Simulation summary

Compound & Symmetry & Theory & Result \\
\hline
Pd$_{2}$Pt$_{9}$Au & P4/mmm & r2SCAN & palladium 4d density of states at the Fermi energy per eV per palladium atom 1.74; platinum 5d density of states at the Fermi energy per eV per platinum atom 1.54; gold 5d density of states at the Fermi energy per eV per gold atom 0.39 \\
BaNiPtIn$_{2}$ & P4/nmm & r2SCAN & electron occupation of the 5p subshell per barium atom 5.9; barycentre of the filled part of the Ba 5p band referenced to the Fermi energy -13.43 eV; electron occupation of the 3d subshell per nickel atom 9.0; barycentre of the filled part of the Ni 3d band referenced to the Fermi energy -1.35 eV; electron occupation of the 5d subshell per platinum atom 9.2; barycentre of the filled part of the Pt 5d band referenced to the Fermi energy -3.00 eV \\
KTcCl$_{3}$ & C2/c & HSE06 & computed smallest valence-to-conduction band separation at the same k-point 3.30 eV; computed E$_{g}$^SOC 3.25 eV \\
Tb$_{4}$RhIn & F$\bar{4}$3m & r2SCAN & intraband plasma frequency 1.41 eV; rms electron group velocity at E$_{F}$ 1.96 ×10⁵ m/s; λ × ρ$_{0}$ 53.2 ×10⁻¹⁶ Ω m² \\
Hf$_{2}$CN & R$\bar{3}$m & r2SCAN & spectral reflectance R(λ) at 450 nm 17 %; spectral reflectance R(λ) at 550 nm 29 %; spectral reflectance R(λ) at 633 nm 54 %; spectral reflectance R(λ) at 650 nm 58 % \\
C4H4BrCsN2O3 & P21/c & r2SCAN+rVV10 & average volume of cesium atoms by Bader partitioning 36.7 Å3; average volume of carbon atoms by Bader partitioning 5.8 Å3; average volume of oxygen atoms by Bader partitioning 18.5 Å3; average volume of nitrogen atoms by Bader partitioning 14.0 Å3; average volume of hydrogen atoms by Bader partitioning 4.1 Å3; average volume of bromine atoms by Bader partitioning 41.4 Å3 \\
NaLa$_{2}$AgSe$_{4}$ & P2/m & r2SCAN+rVV10 & principal EFG component V$_{zz}$ at the Na site 0.20 ×10²¹ V/m²; sodium electric field gradient (EFG) asymmetry parameter 0.32; modulus of the sodium nuclear quadrupole coupling e²Qq/h 0.509 MHz; frequency of the uppermost Na NQR line 0.259 MHz; principal EFG component V$_{zz}$ at the Ag site 1.10 ×10²¹ V/m²; silver electric field gradient (EFG) asymmetry parameter 0.64 \\
Sc$_{5}$Sb$_{3}$S & P6$_{3}$/mcm & r2SCAN & nearest-neighbour Sc–S distance 2.61 angstrom; nearest-neighbour Sc–Sb distance 2.95 angstrom \\
NiRhIr$_{2}$ & C2/m & r2SCAN & D(E$_{F}$) 1.00 per eV per atom \\
Cs$_{2}$TlLaO$_{4}$ & I$\bar{4}$ & HSE06 & computed smallest valence-to-conduction band separation at the same k-point 3.79 eV; computed E$_{g}$^SOC 3.28 eV; computed lowest direct bandgap including spin-orbit interaction 3.74 eV \\
Hg$_{3}$S$_{2}$I$_{2}$ & Imma & r2SCAN+rVV10 & B/G 3.07; longitudinal elastic wave velocity (v$_{l}$) 2.16 km s⁻¹; transverse sound velocity 1.03 km s⁻¹; mean sound velocity v$_{m}$ 1.16 km s⁻¹; Debye temperature (Θ$_{D}$) 110 K; theoretical minimum κ$_{L}$ 0.24 W/mK \\
BaMgAg & P$\bar{6}$2m & r2SCAN & elastic stiffness constant C$_{11}$ 30.7 GPa; elastic stiffness constant C$_{12}$ 23.8 GPa; elastic stiffness constant C$_{13}$ 24.1 GPa; elastic stiffness constant C$_{33}$ 44.5 GPa; elastic stiffness constant C$_{44}$ 16.1 GPa \\
KBeCmF6 & P21/m & r2SCAN & total magnetic moment 0.00 μB per formula unit \\
SmZn$_{5}$ & P6/mmm & r2SCAN & shortest Zn–Zn bond length 2.58 angstrom; nearest-neighbour Sm–Zn distance 3.07 angstrom \\
TiRuC & P-62m & r2SCAN & D(E$_{F}$) 0.60 per eV per atom \\
La2Pd2Pt6P & Amm2 & r2SCAN & Fermi-level density of states g(E$_{F}$) in the presence of SOC 0.44 per eV per atom \\
Ni$_{6}$B$_{2}$P & Immm & r2SCAN & ρλ along the worst axis 16.4 ×10⁻¹⁶ Ω m² \\
TaNb$_{2}$Sn & P4/mmm & r2SCAN & unscreened free-carrier plasma energy ħω_p 3.90 eV; lowest unscreened intraband plasma energy over electric-field directions 3.31 eV; lowest bulk plasmon energy 19.53 eV; absorptance averaged over the solar spectrum in the opaque limit 42 %; visible light transmittance of a 10 nm film 18 %; spectral width of the hyperbolic regime 0.00 eV \\
BiCrI$_{6}$ & C2 & r2SCAN+U+rVV10 & electron effective mass m* 1.80 m_e \\
Pb4VO5(BO3) & P21/c & r2SCAN & nearest-neighbour B–O distance 1.37 angstrom; nearest-neighbour V–O distance 1.70 angstrom; nearest-neighbour Pb–O distance 2.25 angstrom \\
HgSn$_{2}$Bi$_{2}$ & P4/mbm & r2SCAN+rVV10 & computed E$_{g}$^SOC 0.00 eV \\
Mn$_{2}$Pd$_{3}$Pt$_{3}$ & Pmmm & r2SCAN & size of the spin moment per manganese atom with spin-orbit interaction included 4.10 μ_B \\
C14 YOs$_{2}$ & - & r2SCAN & optical absorption per unit volume of a small spherical particle in water between 400 and 700 nm 11 μm²/μm³; optical absorption per unit volume of a small spherical particle in water between 700 and 1350 nm 3.6 μm²/μm³ \\
Ra$_{2}$LaCu$_{2}$CoO$_{7}$ & Pmmm & r2SCAN+U & largest sphere-integrated spin magnetisation 1.70 μ_B \\